First-principles data

At the HSE06 level, the (100) surface of CaRuCoAs2 in I-4m2 (4.0 Å film) (remark: doubtful) shows a WF of 4.23 eV. At the GGA-PBEsol level, the (100) CaCu2P2 surface in P4/nmm, No. 129 (4.0 Å thick layer) shows a WF of 4.05 eV. At the vdW-DF-C09 level, a sheet of NbBSe in R-3m (2 layers) shows a WF of 5.08 eV. According to r²SCAN, the (110) Sr2CaMg3 surface in P4/mmm, No. 123 (11.5 Å thick layer) has a WF of 2.89 eV. According to BEEF-vdW, the (110) Bi3Sb2Te2 surface in C2/m, No. 12 (8.5 Å thick layer) has a WF of 4.78 eV. According to r²SCAN, a (001) film of ZrIr4Sn6 (around 10 Å in thickness, indices relative to the ordered structure's axes, outermost Sn exchanged for Ge) has a WF of 4.87 eV. At the LDA+SOC level, the (010) PtSeTe surface in P21/m, No. 11 (5.9 Å thick layer) shows a WF of 5.26 eV. At the r²SCAN level, the (010) TaVGe surface in Pnma, No. 62 (5.1 Å thick layer) shows a WF of 3.87 eV.